Q: What does DFT (r2SCAN) give for the (11-20) surface of LiSr3RuO6 in R-3c?
A: The γ_surf is 1.1 J/m2.

Q: What does DFT (r2SCAN) give for the (010) surface of Fe2Co5Be in Pbam?
A: The γ_surf is 2.3 J/m2.

Task: estimate the DFT (r2SCAN) result for the (211) surface of AlAsO4 in I-4.
Answer: γ_surf 1.1 J/m2

Task: estimate the r2SCAN+rVV10 result for the (0001) surface of CsK2Au3Sb2 in R-3m.
Answer: γ_surf 0.3 J/m2

Q: What does DFT (PBEsol) give for the (10-12) surface of GaTi3N2 in P63/mmc?
A: The γ_surf is 2.1 J/m2.

Task: estimate the DFT (r2SCAN) result for the (10-14) surface of Zr2PtAl3 in R-3m.
Answer: γ_surf 2.0 J/m2

Q: What does DFT (r2SCAN) give for the (11-21) surface of Zr2Fe3Si in P63/mmc?
A: The γ_surf is 2.4 J/m2.

Q: What does DFT (r2SCAN) give for the (011) surface of KNbN2 in Pbca (remark: may be polar)?
A: The γ_surf is 1.4 J/m2.

Q: What does DFT (r2SCAN) give for the (11-22) surface of Lu5Pt3 in P63/mcm?
A: The γ_surf is 1.1 J/m2.

Q: What does r2SCAN+rVV10 give for the (101) surface of In2SeS2 in I41md (remark: may be polar)?
A: The γ_surf is 0.6 J/m2.

Task: estimate the DFT (r2SCAN) result for the (0001) surface of Ca2GaSbO6 in R-3.
Answer: γ_surf 1.4 J/m2

Task: estimate the DFT (r2SCAN) result for the (011) surface of Ca8Ta11AsO38 in P2.
Answer: γ_surf 1.0 J/m2